Computed values

[B3LYP-D4/C-PCM with 12 explicit outer waters] aqueous [CrO2(OH)2], tetrahedral, singlet (remark: a species often fell apart among outer waters): mean Cr–oxo bond distance = 1.574 Å, mean Cr–O(hydroxido) bond length = 1.727 Å, average number of solute–outer water hydrogen bonds with the solute as donor = 2, mean number of H-bonds accepted by the solute from the outer waters = 3